Calculated properties

With HSE06, we obtain for monoclinic Hg2CaCl6 in C2/m a computed energy gap of 4.10 eV.
Calculations on tetragonal GaSr2H7 in P4_2/m with HSE06 yield a computed energy gap of 2.95 eV.
Calculations on HfNbHS4 in P63/mmc with HSE06 yield a computed energy gap of 1.35 eV.
With HSE06, we obtain for orthorhombic Cu2SiSe3 in Imm2 a computed energy gap of 0.63 eV.
With r²SCAN, we obtain for rhombohedral CdLaKO3 in R3m a computed energy gap of 2.10 eV.
Calculations on triclinic LaAs2 in P1 with DD-r2SCANH with spin-orbit coupling yield a computed energy gap of 1.13 eV.
With HSE06, we obtain for MgAs2O6 in P-31m a computed energy gap of 5.29 eV.
Calculations on PbCdSe2 in R-3m with r2SCAN+rVV10 yield a computed energy gap of 0.67 eV.
Calculations on rhombohedral Lu2CBr2 in R-3m with HSE06 yield a computed energy gap of 1.62 eV.
With HSE06, we obtain for rhombohedral AuK3Po2 in R-3c a computed energy gap of 2.23 eV.
With HSE06, we obtain for tetragonal Th2N2Te in I4/mmm a computed energy gap of 2.34 eV.
Calculations on LiCrS2 in I41/amd with HSE06 yield a computed energy gap of 1.64 eV.